1. ion-pair production in the gas phase (e + YCl2(SH) → YCl(SH)⁺ + Cl⁻ + e): ωB97M-V//ωB97X-D3(BJ) (remark: not checked against measurements) thermochemical reaction threshold ΔE(0 K) 8.17 eV
2. gaseous SiCp, name: (cyclopentadienyl)silicon: ωB97M-V//ωB97X-D3(BJ) 2S+1 (ground state) 2